DFT results

r²SCAN predicts that an extra Zn atom in densified amorphous SiO2 (in the +1 charge state, mean over the most stable site of each cell) (remark: this method missed its lab check; the glass is a bond-switching model) has a minimum interatomic distance to Zn of 2.14 angstrom.